CdBr₂·2H₂O in C2/m, No. 12 | r²SCAN+rVV10 | zz component of the Cd electric-field-gradient tensor in its principal axis system: -2.40 ×10²¹ V/m² | (Vxx − Vyy)/Vzz at the Cd site: 0.48 | zz component of the O electric-field-gradient tensor in its principal axis system: -16.4 ×10²¹ V/m² | (Vxx − Vyy)/Vzz at the O site: 0.60 | absolute value of eQV_zz/h at the oxygen nucleus: 10.2 MHz | frequency of the uppermost O NQR line: 2.87 MHz
Mn₄ZnO₈ in R3̄m, No. 166 | r²SCAN+U | average volume per atom: 11.3 Å³/atom